Relaxed structures from a DFT study of these cases:
- HfCl4 adsorbed on a full inhibitor layer of butanethiol (bound by BuSH → C4H9S* + ½ H2; 5.0 per nm²) on Mo(110), with half a layer of O in threefold hollows (2×1)
- the reaction [C4H9S]* + HfCl4 → Cl* + [C4H9S]HfCl3 at a full inhibitor layer of butanethiol (bound by BuSH → C4H9S* + ½ H2; 5.0 per nm²) on Mo(110), with half a layer of O in threefold hollows (2×1)
- HfCl4 adsorbed on a full inhibitor layer of butanethiol (bound by BuSH → C4H9S* + ½ H2; 5.0 per nm²), less one molecule per cell, on Mo(110), with half a layer of O in threefold hollows (2×1)
- the reaction HfCl4 → HfCl3* + Cl* at a full inhibitor layer of butanethiol (bound by BuSH → C4H9S* + ½ H2; 5.0 per nm²), less one molecule per cell, on Mo(110), with half a layer of O in threefold hollows (2×1)
- the reaction [C4H9S]* + HfCl4 → Cl* + [C4H9S]HfCl3* at a full inhibitor layer of butanethiol (bound by BuSH → C4H9S* + ½ H2; 5.0 per nm²), less one molecule per cell, on Mo(110), with half a layer of O in threefold hollows (2×1)

They can include metastable forms and reference structures, such as a clean host or a free molecule. Learned potentials proposed many of the starting structures, and made any amorphous part.

A slab (C36Cl4H81HfMo104O13S9), relaxed in r2SCAN+rVV10 with the first 52 atoms held:
248
Lattice="13.7045 0 0 -5.4097 13.2607 0 0 0 32.5" pbc="T T F"
Mo 2.164 0.51 6
Mo 9.016 0.51 6
Mo -0.361 1.53 6
Mo 6.492 1.53 6
Mo 3.967 2.55 6
Mo 10.819 2.55 6
Mo 1.443 3.57 6
Mo 8.295 3.57 6
Mo -1.082 4.59 6
Mo 5.77 4.59 6
Mo 3.246 5.61 6
Mo 10.098 5.61 6
Mo 0.721 6.63 6
Mo 7.573 6.63 6
Mo -1.803 7.65 6
Mo 5.049 7.65 6
Mo 2.525 8.671 6
Mo 9.377 8.671 6
Mo 0 9.691 6
Mo 6.852 9.691 6
Mo -2.525 10.711 6
Mo 4.328 10.711 6
Mo 1.803 11.731 6
Mo 8.655 11.731 6
Mo -0.721 12.751 6
Mo 6.131 12.751 6
Mo 0 0 8.223
Mo 6.852 0 8.223
Mo 4.328 1.02 8.223
Mo 11.18 1.02 8.223
Mo 1.803 2.04 8.223
Mo 8.655 2.04 8.223
Mo -0.721 3.06 8.223
Mo 6.131 3.06 8.223
Mo 3.606 4.08 8.223
Mo 10.459 4.08 8.223
Mo 1.082 5.1 8.223
Mo 7.934 5.1 8.223
Mo -1.443 6.12 8.223
Mo 5.41 6.12 8.223
Mo 2.885 7.14 8.223
Mo 9.737 7.14 8.223
Mo 0.361 8.161 8.223
Mo 7.213 8.161 8.223
Mo -2.164 9.181 8.223
Mo 4.688 9.181 8.223
Mo 2.164 10.201 8.223
Mo 9.016 10.201 8.223
Mo -0.361 11.221 8.223
Mo 6.492 11.221 8.223
Mo -2.885 12.241 8.223
Mo 3.967 12.241 8.223
Mo 2.193 0.502 10.412
Mo -0.346 1.53 10.411
Mo 6.492 1.542 10.443
Mo 3.977 2.55 10.44
Mo 1.489 3.563 10.443
Mo 8.31 3.564 10.421
Mo 5.77 4.585 10.432
Mo 3.28 5.612 10.422
Mo 0.733 6.64 10.422
Mo -1.81 7.633 10.448
Mo 6.881 9.67 10.446
Mo -2.537 10.716 10.435
Mo 4.344 10.716 10.431
Mo 8.687 11.705 10.412
Mo -0.72 12.748 10.444
Mo 9.05 0.518 10.492
Mo 10.832 2.547 10.461
Mo -1.054 4.591 10.478
Mo 10.124 5.611 10.488
Mo 7.554 6.612 10.479
Mo 5.087 7.631 10.454
Mo 2.568 8.679 10.474
Mo 9.37 8.654 10.45
Mo 0.028 9.699 10.476
Mo 1.81 11.731 10.455
Mo 6.172 12.746 10.477
Mo 0.191 0.013 12.605
Mo 1.789 2.063 12.615
Mo 6.193 3.005 12.592
Mo -0.657 3.208 12.606
Mo 9.716 7.1 12.647
Mo 2.905 7.241 12.629
Mo 0.412 8.271 12.599
Mo -0.34 11.201 12.645
Mo 6.502 11.306 12.648
Mo 4.033 12.354 12.636
Mo 4.276 0.982 12.728
Mo 8.755 2.035 12.685
Mo 3.719 4.116 12.69
Mo 10.488 4.098 12.696
Mo 7.903 5.063 12.652
Mo 1.267 5.235 12.661
Mo 5.352 6.083 12.75
Mo -2.189 9.156 12.687
Mo 4.856 9.275 12.684
Mo 8.956 10.154 12.745
Mo -2.825 12.221 12.724
Mo 1.445 13.251 12.707
Mo 11.434 1.118 12.829
Mo -1.232 6.224 12.844
Mo 7.261 8.155 12.772
Mo 2.388 10.335 12.846
O 8.454 0.415 13.84
O 5.888 1.445 13.81
O 3.337 2.46 13.799
O 0.998 3.546 13.756
O -1.617 4.484 13.833
O 9.449 5.461 13.817
O 4.52 7.607 13.813
O 1.961 8.556 13.815
O -0.589 9.569 13.814
O 8.115 11.685 13.818
O -3.123 10.594 13.856
O 5.597 12.643 13.864
O 6.919 6.378 14.101
S -2.454 7.554 14.408
S 1.146 11.627 14.448
S 10.278 2.376 14.51
S -0.499 1.25 14.582
Cl 7.457 3.494 14.745
S 0.41 6.319 14.722
S 4.046 10.398 14.721
S 8.332 8.916 14.787
S -1.713 12.959 14.778
S 4.545 4.74 14.949
H 2.257 4.817 15.433
H 2.449 1.582 15.565
H 7.03 10.771 15.65
H 1.584 0.053 15.82
H 2.309 9.162 15.845
C 2.542 0.555 15.921
H 0.278 4.206 15.887
H -1.261 5.041 15.914
H 3.836 8.316 15.873
Hf 6.742 5.605 16.032
C 3.374 9.289 16.03
C 7.27 9.775 16.021
H 6.406 13.112 15.995
C 12.831 0.237 16.086
H 8.654 1.56 16.075
C 3.116 4.971 16.075
C -0.19 5.18 16.057
H 6.351 9.198 16.101
H 8.092 12.637 16.056
C 9.708 1.817 16.172
C -2.498 7.821 16.204
C 0.812 11.54 16.244
H -1.732 9.818 16.346
H -0.274 11.503 16.317
H 10.266 0.902 16.379
H 3.128 6.011 16.406
H 10.171 8.107 16.373
H -2.347 6.83 16.631
H 1.225 10.588 16.573
H 6.36 0.387 16.671
H -0.523 8.581 16.669
C -1.574 8.846 16.819
H 9.319 3.766 16.938
H 2.464 12.774 16.885
H 3.853 3.186 17.046
Cl 8.794 6.169 17.041
C 1.381 12.707 17.031
H 10.979 3.277 17.12
H 12.401 1.991 17.247
C 9.948 2.915 17.186
H 2.136 3.462 17.221
C 3.111 3.965 17.232
H 8.875 10.502 17.243
C 13.06 1.121 17.299
H 0.374 1.522 17.265
Cl 5.51 7.123 17.329
C 8.04 9.796 17.335
C 3.016 0.508 17.365
H 4.072 0.796 17.432
C 0.125 5.755 17.427
C 3.663 9.848 17.408
H 1.182 6.022 17.505
H 8.486 8.811 17.506
H 3.368 10.901 17.467
H -0.427 6.686 17.575
H 4.736 9.824 17.602
Cl 6.482 3.823 17.683
H -1.951 11.678 17.684
H -3.641 12.086 17.806
H 2.468 1.285 17.91
C -2.637 12.44 18.067
H 3.126 7.987 18.349
C -1.947 8.876 18.315
H 1.844 9.177 18.324
H -1.278 4.429 18.359
H -2.827 9.514 18.443
H 6.64 11.063 18.388
H 0.381 3.888 18.471
C -0.255 4.777 18.535
C 2.921 9.054 18.48
C 1.035 12.47 18.501
C 12.848 0.398 18.622
H 8.595 2.083 18.595
C 9.621 2.452 18.598
C 3.35 4.563 18.614
H 4.32 5.059 18.632
H -2.272 7.873 18.619
C 7.187 10.131 18.552
H -0.05 12.373 18.574
H 6.438 9.346 18.674
H 8.114 12.801 18.678
H 6.423 13.248 18.654
H 2.602 5.335 18.817
H 1.444 11.501 18.805
H 10.261 1.605 18.871
H -0.448 10.305 18.969
H 6.571 1.272 19.168
H 0.005 8.617 19.206
C -0.829 9.321 19.241
H 9.053 4.38 19.39
C 6.915 0.28 19.47
H 8.004 0.304 19.532
H 4.073 2.744 19.535
C 9.737 3.564 19.631
C -2.522 12.557 19.581
H 2.335 2.997 19.731
C 3.305 3.503 19.705
H 10.749 3.977 19.67
H 8.792 10.99 19.745
C 13.072 1.308 19.822
H 0.382 1.713 19.82
H 12.381 2.154 19.809
C 8.021 10.219 19.823
C -0.163 5.387 19.927
C 3.3 9.479 19.891
H -1.57 13.005 19.878
H -0.855 6.227 20.031
H 8.526 9.268 20.016
H 3.142 10.551 20.04
H -3.314 13.197 19.977
H 0.844 5.761 20.132
H 4.355 9.272 20.086
H -2.599 11.585 20.072
H -1.173 9.372 20.277
H 6.533 0.081 20.474
H 9.49 3.198 20.63
H 2.711 8.948 20.642
H 3.478 3.939 20.691
H -0.408 4.655 20.699
H 7.404 10.452 20.693
H 12.929 0.771 20.762

A slab (C32ClH72Mo104O13S8), relaxed in r2SCAN+rVV10 with the first 52 atoms held:
230
Lattice="13.7045 0 0 -5.4097 13.2607 0 0 0 32.5" pbc="T T F"
Mo 2.164 0.51 6
Mo 9.016 0.51 6
Mo -0.361 1.53 6
Mo 6.492 1.53 6
Mo 3.967 2.55 6
Mo 10.819 2.55 6
Mo 1.443 3.57 6
Mo 8.295 3.57 6
Mo -1.082 4.59 6
Mo 5.77 4.59 6
Mo 3.246 5.61 6
Mo 10.098 5.61 6
Mo 0.721 6.63 6
Mo 7.573 6.63 6
Mo -1.803 7.65 6
Mo 5.049 7.65 6
Mo 2.525 8.671 6
Mo 9.377 8.671 6
Mo 0 9.691 6
Mo 6.852 9.691 6
Mo -2.525 10.711 6
Mo 4.328 10.711 6
Mo 1.803 11.731 6
Mo 8.655 11.731 6
Mo -0.721 12.751 6
Mo 6.131 12.751 6
Mo 0 0 8.223
Mo 6.852 0 8.223
Mo 4.328 1.02 8.223
Mo 11.18 1.02 8.223
Mo 1.803 2.04 8.223
Mo 8.655 2.04 8.223
Mo -0.721 3.06 8.223
Mo 6.131 3.06 8.223
Mo 3.606 4.08 8.223
Mo 10.459 4.08 8.223
Mo 1.082 5.1 8.223
Mo 7.934 5.1 8.223
Mo -1.443 6.12 8.223
Mo 5.41 6.12 8.223
Mo 2.885 7.14 8.223
Mo 9.737 7.14 8.223
Mo 0.361 8.161 8.223
Mo 7.213 8.161 8.223
Mo -2.164 9.181 8.223
Mo 4.688 9.181 8.223
Mo 2.164 10.201 8.223
Mo 9.016 10.201 8.223
Mo -0.361 11.221 8.223
Mo 6.492 11.221 8.223
Mo -2.885 12.241 8.223
Mo 3.967 12.241 8.223
Mo 2.2 0.51 10.421
Mo -0.348 1.529 10.412
Mo 1.468 3.561 10.437
Mo 8.316 3.555 10.413
Mo 5.781 4.586 10.415
Mo 3.278 5.628 10.426
Mo 0.732 6.63 10.43
Mo 7.587 6.601 10.44
Mo -1.795 7.633 10.444
Mo 9.402 8.664 10.407
Mo 6.862 9.678 10.424
Mo -2.517 10.711 10.446
Mo 1.805 11.721 10.444
Mo 8.693 11.712 10.442
Mo 9.029 0.503 10.481
Mo 6.498 1.523 10.471
Mo 10.826 2.547 10.455
Mo 3.991 2.569 10.464
Mo -1.057 4.596 10.499
Mo 10.127 5.616 10.459
Mo 5.075 7.661 10.457
Mo 2.574 8.674 10.505
Mo 0.018 9.685 10.477
Mo 4.329 10.701 10.464
Mo -0.729 12.753 10.453
Mo 6.161 12.756 10.488
Mo 1.796 2.101 12.606
Mo 3.715 4.133 12.63
Mo 7.907 5.114 12.609
Mo 9.811 7.12 12.633
Mo 0.375 8.224 12.635
Mo 7.39 8.189 12.63
Mo 9.007 10.229 12.615
Mo -0.308 11.202 12.642
Mo 6.533 11.298 12.625
Mo 0.172 0.084 12.655
Mo 11.335 1.072 12.706
Mo 8.705 2.06 12.698
Mo -0.7 3.134 12.663
Mo 6.278 3.092 12.667
Mo 10.431 4.064 12.733
Mo 1.267 5.175 12.675
Mo 5.399 6.2 12.713
Mo 2.889 7.221 12.657
Mo -2.218 9.141 12.697
Mo -2.818 12.295 12.742
Mo 3.985 12.29 12.651
Mo 1.411 13.258 12.694
Mo 4.29 1.02 12.757
Mo -1.295 6.165 12.802
Mo 4.902 9.225 12.806
Mo 2.272 10.292 12.836
O 8.436 0.4 13.814
O 5.981 1.477 13.83
O 3.331 2.526 13.794
O 0.955 3.498 13.795
O -1.644 4.475 13.842
O 9.429 5.493 13.823
O 7.098 6.537 13.787
O -0.625 9.563 13.795
O -3.153 10.603 13.824
O 8.15 11.652 13.788
O 5.586 12.662 13.788
O 4.444 7.544 13.903
O 1.931 8.548 13.857
S 5.223 4.516 14.542
S 12.96 1.306 14.572
S -2.556 7.574 14.589
S 3.903 10.49 14.581
S 1.055 11.55 14.598
S 9.941 2.667 14.694
S 0.454 6.294 14.682
Cl 6.722 9.218 14.786
S -1.764 13.031 14.808
H 7.936 3.822 15.42
H 2.983 4.437 15.473
H 2.18 1.538 15.597
H 8.985 7.189 15.623
H 11.284 0.111 15.834
H -1.083 4.826 15.838
H 9.51 9.644 15.835
C 8.706 3.247 15.939
C 3.978 4.302 15.901
H -0.803 10.756 15.887
C 2.439 0.54 15.961
H 7.776 1.313 15.961
C 9.942 7.552 16.002
H 4.098 8.606 16.014
H 0.593 9.681 16.019
H -3.868 13.177 15.951
C 12.285 0.467 16.073
H 0.601 4.406 16.147
C -0.105 5.24 16.086
C 0.272 10.725 16.062
H 4.074 3.254 16.197
C 3.636 9.584 16.161
H 7.52 12.857 16.227
H 2.564 9.448 16.296
H 9.258 3.925 16.594
C 9.844 8.941 16.604
C 8.114 2.059 16.686
H 3.984 6.28 16.721
H 10.343 6.818 16.708
H 6.14 2.848 16.932
H -2.866 9.282 16.918
H 11.625 2.263 17.032
C 4.235 5.263 17.043
H 5.354 10.48 17.091
C 12.299 1.425 17.247
H -0.809 6.932 17.204
C 3.066 0.585 17.346
H 3.999 1.161 17.305
H 8.898 1.584 17.29
H 5.298 5.27 17.308
C 4.279 10.388 17.279
C 0.659 11.431 17.342
H 3.881 11.41 17.271
H 0.347 12.48 17.281
H -0.408 1.857 17.376
C -0.136 6.078 17.351
H 0.856 6.505 17.55
H 7.916 8.57 17.481
H 8.252 11.032 17.494
H 1.747 11.439 17.465
C 6.938 2.461 17.576
H -2.062 12.83 17.65
C 8.882 8.987 17.787
H 6.539 1.556 18.048
H 2.359 4.734 17.956
H 1.862 2.202 18.096
H 7.594 4.438 18.213
H -1.578 4.823 18.334
C 3.403 4.866 18.261
C 8.687 10.414 18.284
H 10.871 0.29 18.389
H 1.208 0.608 18.429
C 2.139 1.185 18.397
H -1.078 10.767 18.425
C 11.865 0.73 18.534
C 7.282 3.486 18.649
H 3.743 3.885 18.613
C -0.598 5.263 18.554
H 9.257 8.35 18.597
H 0.313 9.717 18.602
C 4.046 9.758 18.648
C 0.011 10.771 18.556
H -4.063 10.866 18.571
H 0.083 4.416 18.701
H 4.523 8.772 18.677
H 7.13 13.15 18.737
H 2.972 9.584 18.791
H 3.069 6.843 19.078
H 8.024 10.455 19.151
H 8.097 3.128 19.285
H 6.423 3.689 19.294
C 3.481 5.881 19.391
H 11.154 2.507 19.551
C 11.847 1.679 19.724
H 4.517 6.05 19.698
H -1.38 6.923 19.706
H 5.651 10.813 19.652
C 2.777 1.206 19.779
H 3.721 1.758 19.768
C -0.674 6.096 19.825
C 4.581 10.63 19.776
H 4.082 11.603 19.784
H 0.074 12.528 19.82
H 12.837 2.11 19.892
C 0.376 11.478 19.854
H 1.456 11.451 20.022
H 2.996 0.191 20.121
H 0.3 6.528 20.067
H 2.922 5.547 20.268
H 2.125 1.674 20.519
H 11.541 1.171 20.64
H -0.998 5.5 20.68
H -0.108 11.017 20.716
H 4.428 10.166 20.753

A slab (C32Cl4H72HfMo104O13S8), relaxed in r2SCAN+rVV10 with the first 52 atoms held:
234
Lattice="13.7045 0 0 -5.4097 13.2607 0 0 0 30" pbc="T T F"
Mo 2.164 0.51 6
Mo 9.016 0.51 6
Mo -0.361 1.53 6
Mo 6.492 1.53 6
Mo 3.967 2.55 6
Mo 10.819 2.55 6
Mo 1.443 3.57 6
Mo 8.295 3.57 6
Mo -1.082 4.59 6
Mo 5.77 4.59 6
Mo 3.246 5.61 6
Mo 10.098 5.61 6
Mo 0.721 6.63 6
Mo 7.573 6.63 6
Mo -1.803 7.65 6
Mo 5.049 7.65 6
Mo 2.525 8.671 6
Mo 9.377 8.671 6
Mo 0 9.691 6
Mo 6.852 9.691 6
Mo -2.525 10.711 6
Mo 4.328 10.711 6
Mo 1.803 11.731 6
Mo 8.655 11.731 6
Mo -0.721 12.751 6
Mo 6.131 12.751 6
Mo 0 0 8.223
Mo 6.852 0 8.223
Mo 4.328 1.02 8.223
Mo 11.18 1.02 8.223
Mo 1.803 2.04 8.223
Mo 8.655 2.04 8.223
Mo -0.721 3.06 8.223
Mo 6.131 3.06 8.223
Mo 3.606 4.08 8.223
Mo 10.459 4.08 8.223
Mo 1.082 5.1 8.223
Mo 7.934 5.1 8.223
Mo -1.443 6.12 8.223
Mo 5.41 6.12 8.223
Mo 2.885 7.14 8.223
Mo 9.737 7.14 8.223
Mo 0.361 8.161 8.223
Mo 7.213 8.161 8.223
Mo -2.164 9.181 8.223
Mo 4.688 9.181 8.223
Mo 2.164 10.201 8.223
Mo 9.016 10.201 8.223
Mo -0.361 11.221 8.223
Mo 6.492 11.221 8.223
Mo -2.885 12.241 8.223
Mo 3.967 12.241 8.223
Mo 2.187 0.493 10.418
Mo 9.036 0.531 10.449
Mo -0.349 1.531 10.428
Mo 1.468 3.542 10.442
Mo 8.325 3.575 10.423
Mo 5.772 4.589 10.415
Mo 3.272 5.613 10.426
Mo 0.73 6.614 10.423
Mo 6.876 9.696 10.43
Mo 4.346 10.716 10.43
Mo 1.823 11.733 10.416
Mo 8.679 11.729 10.432
Mo -0.711 12.735 10.436
Mo 6.514 1.525 10.468
Mo 3.984 2.549 10.47
Mo 10.833 2.558 10.461
Mo -1.06 4.592 10.492
Mo 10.144 5.628 10.482
Mo 7.578 6.624 10.466
Mo -1.805 7.637 10.456
Mo 5.07 7.669 10.459
Mo 2.547 8.67 10.47
Mo 9.382 8.673 10.457
Mo 0.009 9.671 10.458
Mo -2.515 10.703 10.498
Mo 6.153 12.761 10.5
Mo 6.852 0.03 12.638
Mo 1.803 2.052 12.622
Mo 7.901 5.111 12.607
Mo 0.364 8.243 12.61
Mo 4.864 9.225 12.649
Mo 6.49 11.269 12.648
Mo 0.197 0.015 12.666
Mo 4.331 1.042 12.695
Mo 11.313 1.054 12.715
Mo 8.757 2.045 12.684
Mo -0.701 3.145 12.692
Mo 6.268 3.106 12.665
Mo 3.712 4.091 12.65
Mo 10.446 4.08 12.749
Mo 1.269 5.157 12.655
Mo 5.382 6.128 12.695
Mo 9.84 7.133 12.66
Mo 2.883 7.181 12.655
Mo 7.271 8.186 12.731
Mo -2.163 9.2 12.703
Mo 2.248 10.257 12.651
Mo -0.18 11.275 12.686
Mo -2.807 12.245 12.685
Mo 3.951 12.271 12.701
Mo 8.947 10.187 12.758
Mo -1.256 6.175 12.86
O 6.001 1.459 13.809
O 3.344 2.434 13.815
O 0.993 3.49 13.779
O 9.409 5.5 13.819
O 7.021 6.501 13.804
O 4.484 7.597 13.827
O 1.956 8.598 13.772
O -0.511 9.608 13.826
O -3.115 10.631 13.826
O 5.581 12.667 13.814
O 8.375 0.394 13.862
O -1.636 4.476 13.902
O 8.063 11.672 13.857
S 12.998 1.329 14.541
S 5.195 4.48 14.556
S -2.447 7.441 14.595
S 3.701 10.684 14.558
S -1.218 12.573 14.551
S 9.905 2.681 14.72
S 0.547 6.259 14.715
S 8.383 8.87 14.791
H 6.113 9.5 15.426
H 7.621 2.779 15.523
H 1.483 10.393 15.482
H 3.038 4.08 15.576
H 8.46 4.334 15.688
C 8.549 3.256 15.841
H 0.43 4.096 15.775
C 2.387 10.883 15.848
H -2.81 11.324 15.846
H 6.18 13.134 15.818
H 10.797 5.516 15.926
C 7.08 9.505 15.933
H 2.224 11.961 15.89
C 4.044 4.207 15.98
H 9.463 6.68 15.98
C 12.365 0.584 16.105
H 4.632 2.147 16.108
C 0.119 5.096 16.082
C 10.544 6.571 16.06
H 7.347 10.542 16.148
C -1.981 11.973 16.131
H -0.966 5.089 16.175
H 7.161 6.735 16.189
H 8.552 12.427 16.245
H 5.537 7.286 16.447
H 3.65 8.454 16.38
H -0.61 10.359 16.412
H 6.988 0.871 16.533
H 4.09 5.13 16.564
H -2.362 12.871 16.625
H 11.917 1.418 16.652
H 1.949 8.374 16.742
H 9.461 0.862 16.825
C 4.473 2.994 16.783
C 6.52 7.226 16.928
C 8.074 13.179 16.881
C -0.951 11.239 16.969
H 0.552 0.65 17.144
C 2.903 8.762 17.12
H -0.074 11.878 17.129
C 7.033 8.64 17.186
C 2.833 10.283 17.163
H 2.51 2.311 17.293
C 8.903 2.899 17.275
H 5.433 3.197 17.272
H 1.882 5.491 17.253
C -2.627 7.155 17.349
H -1.532 7.158 17.346
C 0.794 5.542 17.367
H -2.94 8.203 17.424
C 7.422 0.836 17.537
C 8.833 1.4 17.545
H 9.905 3.277 17.502
H 3.802 10.704 17.462
H 0.565 6.594 17.573
H 8.03 8.597 17.644
C 3.415 2.634 17.823
H 8.209 3.424 17.945
H 6.381 9.142 17.915
H 2.112 10.589 17.932
H 6.684 11.875 17.884
H 2.008 13.056 17.869
H 6.067 5.377 17.975
H -2.407 10.186 18.146
C 7.528 12.525 18.149
H 4.244 0.674 18.249
H 6.772 1.401 18.206
C 6.438 6.382 18.193
H 8.979 10.923 18.245
C -1.521 10.805 18.316
H 3.135 3.531 18.387
H 0.582 3.637 18.353
H 3.325 7.081 18.436
H 9.302 1.196 18.522
H 10.86 5.324 18.456
H 9.467 6.376 18.534
C 3.217 8.166 18.483
C 0.356 4.691 18.555
C 10.561 6.374 18.553
H -0.134 9.162 18.603
H -0.733 4.753 18.652
H 7.419 6.269 18.662
H 12.528 0.038 18.806
C 3.881 1.553 18.788
H 5.773 6.828 18.935
H 4.147 8.576 18.885
H -1.865 11.684 18.871
C 8.586 11.718 18.885
C -0.506 10.034 19.15
H 2.423 8.39 19.202
H -4.276 12.351 19.176
H 4.702 1.914 19.412
H 0.354 10.662 19.397
H 3.075 1.234 19.452
H 2.099 5.031 19.807
H 8.184 11.254 19.788
C 1.011 5.126 19.859
C -2.644 6.936 19.876
H -1.552 6.93 19.914
Cl 11.446 2.494 20.032
H -2.974 7.969 20.009
H 0.789 6.174 20.076
H -0.939 9.683 20.087
Cl 4.298 12.309 20.317
H 0.662 4.527 20.702
H 10.692 6.354 20.723
Cl 7.716 2.296 20.878
Hf 9.767 1.249 21.023
Cl 10.281 1.189 23.262

A slab (C32Cl4H72HfMo104O13S8), relaxed in r2SCAN+rVV10 with the first 52 atoms held:
234
Lattice="13.7045 0 0 -5.4097 13.2607 0 0 0 30" pbc="T T F"
Mo 2.164 0.51 6
Mo 9.016 0.51 6
Mo -0.361 1.53 6
Mo 6.492 1.53 6
Mo 3.967 2.55 6
Mo 10.819 2.55 6
Mo 1.443 3.57 6
Mo 8.295 3.57 6
Mo -1.082 4.59 6
Mo 5.77 4.59 6
Mo 3.246 5.61 6
Mo 10.098 5.61 6
Mo 0.721 6.63 6
Mo 7.573 6.63 6
Mo -1.803 7.65 6
Mo 5.049 7.65 6
Mo 2.525 8.671 6
Mo 9.377 8.671 6
Mo 0 9.691 6
Mo 6.852 9.691 6
Mo -2.525 10.711 6
Mo 4.328 10.711 6
Mo 1.803 11.731 6
Mo 8.655 11.731 6
Mo -0.721 12.751 6
Mo 6.131 12.751 6
Mo 0 0 8.223
Mo 6.852 0 8.223
Mo 4.328 1.02 8.223
Mo 11.18 1.02 8.223
Mo 1.803 2.04 8.223
Mo 8.655 2.04 8.223
Mo -0.721 3.06 8.223
Mo 6.131 3.06 8.223
Mo 3.606 4.08 8.223
Mo 10.459 4.08 8.223
Mo 1.082 5.1 8.223
Mo 7.934 5.1 8.223
Mo -1.443 6.12 8.223
Mo 5.41 6.12 8.223
Mo 2.885 7.14 8.223
Mo 9.737 7.14 8.223
Mo 0.361 8.161 8.223
Mo 7.213 8.161 8.223
Mo -2.164 9.181 8.223
Mo 4.688 9.181 8.223
Mo 2.164 10.201 8.223
Mo 9.016 10.201 8.223
Mo -0.361 11.221 8.223
Mo 6.492 11.221 8.223
Mo -2.885 12.241 8.223
Mo 3.967 12.241 8.223
Mo 2.187 0.493 10.418
Mo 9.037 0.531 10.449
Mo -0.349 1.531 10.428
Mo 1.467 3.543 10.441
Mo 8.326 3.575 10.424
Mo 5.774 4.59 10.414
Mo 3.272 5.613 10.426
Mo 0.731 6.614 10.423
Mo 6.876 9.696 10.43
Mo 4.347 10.716 10.43
Mo 1.823 11.733 10.415
Mo 8.679 11.729 10.432
Mo -0.711 12.735 10.436
Mo 6.514 1.526 10.468
Mo 3.984 2.55 10.469
Mo 10.834 2.558 10.461
Mo -1.06 4.593 10.491
Mo 10.144 5.628 10.482
Mo 7.578 6.624 10.465
Mo -1.805 7.638 10.455
Mo 5.07 7.668 10.458
Mo 2.548 8.671 10.468
Mo 9.383 8.673 10.457
Mo 0.01 9.671 10.458
Mo -2.515 10.703 10.497
Mo 6.153 12.761 10.5
Mo 6.852 0.032 12.636
Mo 1.804 2.054 12.621
Mo 3.714 4.09 12.649
Mo 7.903 5.113 12.607
Mo 0.363 8.244 12.608
Mo 4.864 9.225 12.649
Mo 2.25 10.258 12.649
Mo 6.491 11.27 12.648
Mo 0.199 0.015 12.666
Mo 4.332 1.043 12.695
Mo 11.316 1.055 12.716
Mo 8.757 2.045 12.683
Mo -0.7 3.145 12.691
Mo 6.27 3.107 12.664
Mo 10.447 4.081 12.749
Mo 1.271 5.158 12.654
Mo 5.382 6.129 12.696
Mo 9.842 7.134 12.659
Mo 2.884 7.182 12.653
Mo 7.273 8.187 12.731
Mo -2.162 9.201 12.702
Mo -0.18 11.276 12.684
Mo -2.805 12.244 12.683
Mo 3.951 12.271 12.702
Mo 8.949 10.189 12.758
Mo -1.253 6.174 12.86
O 6.002 1.461 13.808
O 3.345 2.436 13.815
O 0.993 3.491 13.778
O 9.41 5.501 13.819
O 7.022 6.503 13.804
O 4.485 7.598 13.827
O 1.956 8.598 13.768
O -0.508 9.611 13.825
O -3.114 10.633 13.826
O 5.58 12.667 13.814
O 8.375 0.396 13.861
O -1.635 4.477 13.901
O 8.064 11.674 13.856
S 13.001 1.33 14.542
S -1.216 12.578 14.548
S 5.194 4.482 14.558
S -2.442 7.443 14.594
S 3.698 10.684 14.563
S 9.911 2.679 14.717
S 0.551 6.261 14.716
S 8.385 8.874 14.792
H 6.111 9.508 15.404
H 7.628 2.789 15.527
H 1.479 10.356 15.472
H 3.032 4.092 15.571
H 8.485 4.332 15.709
C 8.562 3.251 15.849
H 0.438 4.099 15.779
C 2.367 10.875 15.837
H -2.825 11.349 15.842
H 6.175 13.136 15.813
H 10.797 5.52 15.93
C 7.072 9.513 15.922
H 2.177 11.949 15.857
C 4.036 4.219 15.978
H 9.461 6.682 15.967
C 12.359 0.587 16.102
H 4.612 2.157 16.119
C 0.119 5.098 16.081
C 10.541 6.574 16.057
H 7.338 10.549 16.138
C -1.99 11.991 16.127
H -0.967 5.084 16.163
H 7.223 6.732 16.222
H 8.545 12.43 16.26
H 5.578 7.26 16.37
H -0.634 10.366 16.416
H 6.971 0.879 16.514
H 3.702 8.481 16.478
H 11.907 1.421 16.645
H 4.082 5.145 16.558
H -2.363 12.895 16.617
H 9.441 0.831 16.799
C 4.46 3.01 16.789
H 1.984 8.378 16.751
C 6.531 7.225 16.912
C 8.059 13.182 16.891
C -0.97 11.249 16.971
H -0.09 11.882 17.134
H 0.534 0.654 17.163
C 7.006 8.651 17.175
C 2.909 8.793 17.169
C 2.808 10.313 17.171
H 2.493 2.346 17.311
C 8.917 2.871 17.276
H 5.423 3.21 17.273
H 1.866 5.492 17.279
C -2.646 7.164 17.35
C 0.776 5.549 17.374
H -1.551 7.141 17.373
H -2.937 8.219 17.403
C 7.406 0.83 17.517
C 8.826 1.371 17.529
H 9.927 3.232 17.503
H 3.761 10.763 17.478
H 0.548 6.604 17.569
H 7.989 8.63 17.665
C 3.403 2.663 17.834
H 1.974 13.048 17.843
H 6.321 9.142 17.881
H 2.066 10.62 17.92
H 6.662 11.872 17.874
H 8.235 3.398 17.957
H 6.073 5.379 17.962
H -2.443 10.211 18.142
H 6.765 1.401 18.191
C 6.387 6.402 18.185
C 7.496 12.529 18.151
H 4.215 0.697 18.263
C -1.552 10.822 18.316
H 8.958 10.94 18.281
H 3.133 3.564 18.397
H 0.534 3.65 18.364
H 9.294 1.145 18.502
H 10.768 5.353 18.476
H 9.4 6.441 18.502
C 0.312 4.706 18.557
H -0.779 4.776 18.633
C 10.493 6.411 18.55
H 3.262 7.149 18.551
C 3.157 8.236 18.562
H -0.185 9.165 18.613
H 7.333 6.34 18.73
H 12.478 0.042 18.797
C 3.865 1.582 18.801
H 5.651 6.837 18.864
H -1.891 11.706 18.867
C 8.546 11.733 18.911
H 4.068 8.655 18.998
H 2.33 8.483 19.234
C -0.548 10.044 19.155
H -4.328 12.373 19.218
H 4.695 1.937 19.417
H 0.319 10.662 19.402
H 3.061 1.274 19.473
H 2.032 5.035 19.842
H 8.129 11.268 19.807
C 0.945 5.141 19.872
H -1.643 6.941 19.95
C -2.733 6.98 19.878
H -3.033 8.026 19.984
Cl 11.408 2.506 20.058
H 0.729 6.192 20.08
H -0.988 9.701 20.093
Cl 4.321 12.292 20.342
H 0.573 4.549 20.71
H 10.56 6.425 20.723
Cl 7.683 2.243 20.881
Hf 9.75 1.231 21.047
Cl 10.256 1.175 23.288
